First-principles data

According to rev-vdW-DF2, LiCa3MgB3N6 [R-3m] (remark: doubtful: it includes the strain energy of another functional's geometry) has an energy relative to the composition-weighted average of LiCa4B3N6 and LiMg4B3N6 in their Im-3m forms of -6.454 meV/atom.